Simulation summary

Calculations on Cl on Si's site near Si on Hf's site in HfSi2 [Cmcm] with PBEsol + defect scattering theory (remark: not checked against measurements) yield an average residual resistivity per at.% over crystal directions, dilute limit of 42.3 μΩ cm per at.%.
With r2SCAN + defect scattering theory, we obtain for the rearranged defect that started as C on the Al site in Nb3Al [Pm-3n] (remark: not checked against measurements; the lattice has imaginary phonons in one or more functionals; may not be converged with the cell's size; a host atom left its site as it relaxed; probably only metastable against splitting into two defects) a specific residual resistivity (dilute limit) of 54.7 μΩ cm per at.%.
Calculations on interstitial O next to a vacancy of Al in Al2Ti [Cmmm] (vacancy on the 2d Al site, with the a axis shorter than b) with LAK + defect scattering theory (remark: not checked against measurements) yield an average residual resistivity per at.% over crystal directions, dilute limit of 37.4 μΩ cm per at.%.
With PBEsol + defect scattering theory, we obtain for a complex of an Al vacancy defect and interstitial N in HfAl [Cmcm] (in a hole beside the vacant site) (remark: not checked against measurements) an average residual resistivity per at.% over crystal directions, dilute limit of 31.2 μΩ cm per at.%.
Calculations on a single additional Zr atom in ZrSi [Cmcm] (having taken the site of one Si, which it pushed off) with RPBE + defect scattering theory (remark: not checked against measurements; may not be converged with the cell's size; less reliable, as a host atom has left its site) yield an average residual resistivity per at.% over crystal directions, dilute limit of 73.2 μΩ cm per at.%.
Calculations on a single additional Pt atom in CoSi2 [Fm-3m] (having taken the site of one Co, which it pushed off) with RPBE + defect scattering theory (remark: not checked against measurements; less reliable, as a host atom has left its site; probably only metastable against splitting into two defects) yield a specific residual resistivity (dilute limit) of 9.14 μΩ cm per at.%.
With RPBE + defect scattering theory, we obtain for interstitial O next to a vacancy of Al in Al3Nb [I4/mmm] (vacancy on the 4d Al site, D022 structure) (remark: not checked against measurements; only the initial slope, as a whole at.% may add far less) an average residual resistivity per at.% over crystal directions, dilute limit of 167 μΩ cm per at.%.
Calculations on a complex of an Y vacancy defect and interstitial C in Al3Y [P6_3/mmc] with RPBE + defect scattering theory (remark: not checked against measurements; probably only metastable against splitting into two defects; another form has nearly the same energy) yield an average residual resistivity per at.% over crystal directions, dilute limit of 50.5 μΩ cm per at.%.